Simulation summary

| Compound | Symmetry | System | Theory | Result |
|---|---|---|---|---|
| zircon-type ScPO4 | I41/amd | interstitial H | HSE | transition level (+/-) above Ev 4.91 eV; transition level (+/-) below Ec 1.79 eV |
| polar orthorhombic HfO2 | - | diffusion of interstitial Ru, q=+2 | r²SCAN | ΔEm ([0 0 1] direction) 3.60 eV; upper limit of the migration energy within the (0 1 0) plane 4.07 eV; upper limit on E_mig for 3D diffusion 4.83 eV |